DFT results

[r²SCAN+rVV10] bare Pt(111), reaction RuCp2 → C10H9Ru* + H* (dissociative adsorption), 1.07 nm² cell (remark: its electronic state is in doubt): zero-point energy correction to the adsorption energy before reaction = -0.02 eV, zero-point energy correction to the reaction energy from the separated reactants to the product = -0.18 eV